zinc blende Ge₀.₅Si₀.₅ [F-43m], vanadium atom occupying a Si lattice site, ordered approximant, q = -1 defect with 2 unpaired e⁻, 1E20 defects/cc, free-carrier scattering not included | HSE06 (partly with r2SCAN force constants) + T-matrix and Boltzmann transport (remark: the same calculation in r2SCAN missed its lab check on dopants that give free carriers; leaves out scattering by the defect's spin or reorientation; from a small supercell, whose images affect the defect strongly; the real, disordered material conducts heat much less well) | mean phonon-defect scattering rate from the force-constant change alone (0.5 THz): 0.030 ns⁻¹ | mean phonon-defect scattering rate from the force-constant change alone (1 THz): 0.53 ns⁻¹ | mean phonon-defect scattering rate from the force-constant change alone (1.5 THz): 3.5 ns⁻¹ | mean phonon-defect scattering rate from the force-constant change alone (2 THz): 20 ns⁻¹ | mean phonon-defect scattering rate from the force-constant change alone (3 THz): 140 ns⁻¹ | mean phonon-defect scattering rate from the force-constant change alone (4 THz): 72 ns⁻¹
a-In-Zn-O (cation ratio In:Zn = 1:2), O atom (bonded to 2 In and 2 Zn; 2.76 Å from the defect) at interstitial H (charge -1; as H on metal; nearest metals Zn at 1.6 Å, In at 2.0 Å, Zn at 2.3 Å, Zn at 2.8 Å and In at 3.3 Å) | HSE06 on r2SCAN geometries (remark: such values missed their lab check; a learned potential made the glass; usually not the lowest form at this charge) | quadrupole coupling C_Q of ¹⁷O: 2.22 MHz
gas-phase dissociative electron attachment e⁻ + SnMe3Ph → SnMe2Ph + CH3⁻ | ωB97M-V//ωB97X-D3(BJ) (remark: not checked against measurements) | thermochemical threshold energy at 0 K: 2.92 eV
(112) TB in NiSi (MnP structure) | DFT (r2SCAN) (remark: not checked against measurements) | grain boundary energy: 0.905 J/m² | excess volume per area: 0.12 Å
amorphous InGaZnO_x (In/Ga/Zn molar ratio 1/1/4), In atom (bonded to 5 O; 3.45 Å from the defect) at interstitial H (charge +1; as a hydroxyl; nearest metals Zn at 2.4 Å, Zn at 2.4 Å, Zn at 2.5 Å, Zn at 2.7 Å and Zn at 2.8 Å) | DFT (r2SCAN) (remark: such values missed their lab check, which had only other elements; a learned potential made the glass; the sign means little, as η is near 1) | quadrupole coupling C_Q of ¹¹⁵In: -169 MHz | field-gradient asymmetry η: 0.91
the reaction Al(CH3)3F* → Al(CH3)3* + F* on Rh(111) | harmonic transition-state theory on r2SCAN+rVV10//rev-vdW-DF2 (remark: the same calculation in rev-vdW-DF2 missed its lab check on barriers; only an estimate, as no saddle converged; the slab's lower magnetic state isn't used) | log10 of the backward rate constant in s⁻¹ (300 °C, per site at unit coverages): 10.6
one chlorine atom introduced into the amorphous Ti₃₇Al₂₇C₃₆ structure, averaged over cells, excluding ZPE | PBEsol on rescaled r2SCAN geometries (remark: not checked against measurements; a site's energy may be too low, if the glass itself settled; a most stable site has a host atom moved to another place, and a lower one may have been missed; for H in metallic glasses such barriers are mostly above the measured ones; a learned potential made the glass) | activation energy of diffusion: 2.38 eV
reactant complex of the gas-phase protolysis MoO2Cl2 + (CH3)2NNH2 → MoO2(CH3N(CH3)NH)Cl + HCl, multiplicity: singlet | PW6B95-D3(BJ)//ωB97X-D3(BJ) (remark: not checked against measurements) | enthalpy at 298 K relative to the separated reactants: -84.1 kJ/mol
amorphous InGaZnO_x (In/Ga/Zn molar ratio 3/1/1), nearest metal to an H on metal at an O vacancy holding one H (charge +1) | LAK on r2SCAN geometries (remark: such values missed their lab check, which had only other elements; a learned potential made the glass; some sites include a lasting rearrangement of the glass) | size of the quadrupole coupling C_Q of ¹¹⁵In (mean over 5 sites where that is In): 221 MHz | size of the quadrupole coupling C_Q of ¹¹⁵In (lowest of 5 sites where that is In): 116 MHz | size of the quadrupole coupling C_Q of ¹¹⁵In (highest of 5 sites where that is In): 360 MHz | scatter (1σ) of the size of the quadrupole coupling C_Q of ¹¹⁵In (over 5 sites where that is In): 115 MHz
dissociation of adsorbed TiF into adsorbed Ti and F on the Al-terminated γ-TiAl(110) surface | harmonic transition-state theory on optB88-vdW//rev-vdW-DF2 (remark: the same calculation in rev-vdW-DF2 missed its lab check on barriers) | log10 of the forward rate constant in s⁻¹ (200 °C): 1.6 | log10 of the forward rate constant in s⁻¹ (300 °C): 3.4 | log10 of the forward rate constant in s⁻¹ (400 °C): 4.7 | log10 of the backward rate constant in s⁻¹ (300 °C, per site at unit coverages): 10.5
amorphous Al2O3 with 7.2 OH per nm², pyrrole adsorbed, 1.11 nm² cell, gas at 10 Pa | transition-state theory on rev-vdW-DF2//r2SCAN+rVV10 (remark: not checked against measurements; includes a surface proton's move; one patch of a glass that a learned potential made; the slab has a lower form) | log10 of the equilibrium fractional coverage by the intact molecule, ignoring reactions (250 °C): -4.6
Ag [Fm-3m], interstitial F, most stable site, F next to 6 Ag | DFT (r2SCAN) | shortest F-Ag distance: 2.33 Å | distance of F from the nearest ideal Ag site: 2.05 Å
a free-standing (100) film of 6 cation layers cut from brookite (Pbca) TiO2, indexed on a 9.2 × 5.4 × 5.1 Å cell, with 3 H2O taken up on each face per 28 Å² cell | HSE06 on r2SCAN+rVV10 geometries (remark: this method missed its lab check; some molecules are loosely bound and turn easily; sensitive to the arrangement of H; the k-mesh can miss a band edge) | ionisation energy (from the bulk band edge, mean of both faces): 7.61 eV
dicobalt hexacarbonyl tert-butylacetylene adsorbed on bare AlN(10-10), coverage 0.59 per nm², reacted: 2 of its C on 1 N, 4 of its O on 1 Al, 1 of its Co on 1 Al, rearranged, and in the adsorbate 1 C-C and 1 Co-C bonds formed | HSE06-D3//r2SCAN+rVV10 (remark: not checked against measurements; other products may be lower) | reactive adsorption energy from the gas (negative if exothermic): -6.82 eV
gas-phase dissociative ionization e⁻ + MoO2Cl(OEt) → MoOCl(OEt) + O⁺ + 2 e⁻ | PBE0-D3(BJ)//ωB97X-D3(BJ) (remark: not checked against measurements) | thermochemical threshold energy at 0 K: 19.95 eV
3C-CSi, H atom occupying a C lattice site (H_C), q = +1, H displaced from the lattice site on relaxation, similar to a vacancy–interstitial complex | DFT (PBEsol) (remark: from a small supercell, whose images affect the defect strongly) | distance from H to Si (the 2 nearest Si among the neighbors of H and of its starting site): 1.65 Å | stretching force constant between H and Si (the 2 nearest Si among the neighbors of H and of its starting site): 2.3 eV/Å² | distance from H to Si (the 3rd to 4th nearest Si among the neighbors of H and of its starting site): 2.64 Å | stretching force constant between H and Si (the 3rd to 4th nearest Si among the neighbors of H and of its starting site): 0.8 eV/Å²
Cl-doped amorphous Ga-Zn-O (one Cl_O, Ga:Zn = 1:1), on a fourfold-coordinated O site with Ga (1.92, 1.96 Å) and Zn (2.00, 2.21 Å) neighbors in the defect-free host | hybrid DFT (HSE06) (remark: a learned potential made the glass; not checked against measurements; one site in one model) | reaction energy of filling the O vacancy (negative if favourable) (from ½Cl2, charge 0 when empty and +1 when filled, Fermi level at the conduction band minimum): -2.41 eV | reaction energy of filling the O vacancy (negative if favourable) (from ½Cl2, charge +2 when empty and +1 when filled, Fermi level at the conduction band minimum): -3.28 eV
amorphous SiO₂ with 4.1 OH/nm², reaction O-H* + AlMe2(OiPr) → O-AlMe2* + iPrOH (AlMe2(OiPr) = isopropoxodimethylaluminium), in-plane cell area 1.45 nm² | r2SCAN+rVV10 (remark: one patch of a glass that a learned potential made; the slab has a lower form) | length of the new Al-O bond in the product: 1.75 Å
adsorbed copper cluster of 4 atoms on clean GaAs(110), lowest-energy geometry found, no chemical reaction with the support | DFT (PBEsol) (remark: the same calculation in r2SCAN+rVV10 missed its lab check; an atom lies within the surface; rests on an intact structure that is metastable against reacting with the surface) | binding energy per atom against isolated adatoms (positive if bound): 0.72 eV | energy to detach one atom as an isolated adatom: 1.23 eV | energy per atom relative to the bulk metal: 0.86 eV | binding energy per atom against free atoms (positive if bound): 3.22 eV | energy to split into adsorbed clusters of 2 and 2 atoms: 0.68 eV
gaseous 3-hexyne, C atom (bonded to 2 H and 2 C; one of 2 alike), single molecule in vacuum | PBEsol ΔSCF on r2SCAN+rVV10 geometries | core-level C 1s binding energy (from the vacuum level, calibrated to one measured line): 291.29 eV | core-level C 1s binding-energy shift (relative to C bonded to 4 H in gaseous CH4): 0.45 eV
cubic perovskite CaH₃Ni, r²SCAN geometry | r2SCAN + Boltzmann transport with a constant mean free path (remark: this method missed its lab check) | apparent carrier density from the size of the mean Hall coefficient at 295 K: 3.96 ×10²² cm⁻³ | Hall mobility at 295 K per nm of mean free path: 1.18 cm²/(V s)
amorphous HfO₂ with 6.7 OH/nm², trimethylaluminium adsorbed, 1.19 nm² periodic slab, gas held at 10 Pa | transition-state theory on rev-vdW-DF2//r2SCAN+rVV10 (remark: not checked against measurements; one patch of a glass that a learned potential made) | log10 of the equilibrium fractional coverage by the intact molecule, ignoring reactions (250 °C): -2.6
aqueous conversion of [SnCl(H2O)3]⁺ (seesaw, singlet) to [SnCl(H2O)4]⁺ (square pyramidal, singlet), H₂O(l) used to balance the equation | LC-ωPBE-D3(BJ)/SMD//B3LYP-D4 with no outer waters (remark: not checked against measurements) | standard Gibbs energy change at 25 °C: 15.8 kJ/mol
InGaZnO4 [P2/m], Ag on Ga's site, with its cations ordered, net spin 1 μB at charge -1 and 0 μB at charge -2 | DFT (r2SCAN) (remark: one charge would lose its carrier to a band; such barriers missed their lab check, and real ones can be far lower) | classical capture barrier from the configuration-coordinate curves (electron capture at charge -1): 0.35 eV | Marcus capture barrier (electron capture at charge -1): 0.34 eV | Marcus capture barrier (hole capture at charge -2): 0.25 eV